Simulation summary

Task: estimate the DFT-r2SCAN result for a (111)-oriented surface of zinc-blende RuC (remark: may be polar).
Answer: surface energy σ 2.1 J/m^2

Task: estimate the r2SCANh result for Hg7Cu16RaGe8S32 (P-42m).
Answer: mean atomic volume 20 A^3/atom

Task: estimate the DFT-HSE06 result for ZnCu2SiSe4 (Pna21).
Answer: E_form -0.6 eV atom⁻¹

Q: What does DFT-r2SCAN give for Mo2CoAs3 (P63/mmc)?
A: The ρ is 8.62 g cm⁻³, the formation energy with respect to competing phases is 27 meV atom⁻¹, the cohesive energy of the solid is 4.36 eV atom⁻¹ and the density of states at the Fermi level is 0.37 per eV per atom.

Task: estimate the G₀W₀@r2SCAN (with r2SCAN's spin-orbit coupling added) result for ZrHf2InRb3CsSbO12 (P3m1).
Answer: calculated minimum direct band gap (G0W0+SOC) 5.20 eV and smallest vertical gap minus band gap by single-shot GW including spin-orbit effects 0.00 eV

Task: estimate the the study of adsorption in BEEF-vdW (on RPBE's structures) result for a (110)-oriented surface of intermetallic BaPtSn (P213).
Answer: standard deviation of the hydrogen adsorption energy over the BEEF-vdW ensemble 0.09 eV, standard deviation σ_BEEF of the binding energy of adsorbed CO 0.19 eV and BEEF-vdW ensemble uncertainty in the adsorption energy difference between H and CO 0.13 eV

Task: estimate the r2SCAN+U result for the (100) surface of Cu3Ge2Ta2O12 (Pn-3).
Answer: ionization energy 6.4 eV

Task: estimate the DFT-r2SCAN result for WTa2AlLiO10 (P-421m).
Answer: magnetic moment 0.0 Bohr magnetons per atom

Task: estimate the DFT-HSE06 result for portlandite (CaO2H2).
Answer: calculated minimum direct band gap 6.05 eV

Task: estimate the DFT-r2SCAN result for Ho4IrAl (F-43m).
Answer: average energy of a set of vacancies 1.60 eV

Task: estimate the r2SCAN+rVV10 result for lithium aluminum phosphide (Li3AlP2) (Cmce).
Answer: mean atomic volume 16 A^3/atom

Task: estimate the DFT-r2SCAN result for a (0001)-oriented surface of potassium protactinium scandium phosphide (KPa2ScP4) (R-3m).
Answer: surface energy σ 0.6 J/m^2

Q: What does DFT-r2SCAN give for a (101)-oriented surface of Ta5C3N3 (C2/m)?
A: The E_vac − E_F is 3.7 eV.

Task: estimate the r2SCAN+U result for GaNi7La16O24F16 (P-1).
Answer: ρ 6.50 g cm⁻³ and formation energy with respect to competing phases 126 meV atom⁻¹

Q: What does DFT-r2SCAN give for a (01-16)-oriented surface of intermetallic Hf2Ru5Ga2 (P-3m1)?
A: The surface energy σ is 2.2 J/m^2.

Q: What does DFT-HSE06 give for magnesium gallium oxide (Mg3Ga4O9) (C2/m)?
A: The magnetic moment is 0.0 Bohr magnetons per atom.

Task: estimate the learned potential, on a structure that it relaxed and DFT didn't result for a (111)-oriented surface of iron nickel boride (Fe7Ni16B6) (F-43m).
Answer: E_ads(H) from an ML potential on its own relaxed geometry without DFT relaxation -0.65 eV, E_ads of OH (MLIP energy and geometry, no DFT relaxation) -0.70 eV and E_ads(H) − E_ads(OH) (ML potential energies and geometry, not DFT-relaxed) 0.05 eV

Q: What does DFT-r2SCAN give for Ba8Ti4O15(O2) (P1)?
A: The E_form is -3.2 eV atom⁻¹.

Q: What does r2SCAN+rVV10 give for Ge2SiO6 (Pnma)?
A: The E_form is -2.2 eV atom⁻¹.

Q: What does DFT-r2SCAN give for In10MgSe10S6 (Cm)?
A: The mean atomic volume is 26 A^3/atom.

Task: estimate the DFT-r2SCAN result for a (0001)-oriented surface of Mg3Se2I2 (R-3m).
Answer: ionization energy 6.4 eV

Q: What does DFT-r2SCAN give for rubidium strontium hafnium oxide (Rb2SrHfO4) (P2/c)?
A: The electronic part of the relative permittivity at the r²SCAN level is 3.40.

Task: estimate the DFT-PBEsol result for La2OTe2 (Ibam).
Answer: ρ 6.70 g cm⁻³ and formation energy with respect to competing phases 52 meV atom⁻¹

Task: estimate the RPBE result for a (021)-oriented surface of InSb-IV (Cmcm).
Answer: E_vac − E_F 4.2 eV
Experimentally, InSb (F-43m) has a work function of 4.77 eV (300 K, photoelectric emission).